Computed values

[r2SCAN+D4] ordered Zn0.5Cd0.5Se [P3m1], 4:4 superlattice: volume = 25.4 Å³ per atom
[PBEsol] Fe2Pd3Cu intermetallic [P4/mmm]: lowest optical phonon at the zone centre (negative if imaginary) = 87.65 cm⁻¹
[r2SCAN] NiCr intermetallic [Pmma]: energy of formation = 0.20 eV per atom
[r2SCAN] ReRh2 intermetallic [Immm]: computed band gap = 0.00 eV
[PET-OMat-S (machine-learned potential)] In4NP3 [Cm]: volume = 23.5 Å³ per atom
[rSCAN] zirconium tantalum carbide (ZrTa5C6) [P-3m1]: density of states within about 0.4 eV of the Fermi level = 0.285 states/eV per atom
[r2SCAN] potassium rubidium scandium telluride (KRb2Sc3Te6) [Cm]: density = 4.531 g/cm³, mean distance to the nearest neighbour = 3.112 Å, lattice constant a = 7.464 Å, lattice constant b = 12.93 Å, lattice constant c = 8.795 Å, β of the conventional cell = 106.4 °
[r2SCAN] TiCuAl6 intermetallic [Fm-3m]: density = 3.753 g/cm³, mean distance to the nearest neighbour = 2.775 Å, lattice constant a = 7.850 Å, mean distance from the Ti site to its 12 nearest neighbours = 2.775 Å
[PBEsol] La6SSb3Se2 [C2/m]: longitudinal speed of sound in a polycrystal = 4.222 km/s, transverse speed of sound in a polycrystal = 2.354 km/s, elastic Debye temperature = 250.6 K
[HSE06] Mo3Cr5 intermetallic [P4/mmm] (remark: without LO-TO splitting): top optical phonon = 362 cm⁻¹
[PET-OMat-S (machine-learned potential)] F2TeTh [Pmmn], uniaxially strained by -2.4% along [001] (remark: without LO-TO splitting): top optical phonon = 367 cm⁻¹
[HISS] monoclinic Ga2O3: computed band gap = 5.53 eV [measured: band gap 4.8 eV (β, 298 K)]
[PBEsol] ordered Hf0.5Zr0.5B2 [Pmmm], 1:1 superlattice: computed band gap = 0.00 eV
[HISS] MoTiAl2 intermetallic [P4/mmm]: computed band gap = 0.00 eV
[N12] AuInAg2 intermetallic [P4/mmm]: energy of formation = -0.03 eV per atom
[B3LYP] calcium antimonide (Ca3Sb2) [P-3m1]: computed band gap = 1.38 eV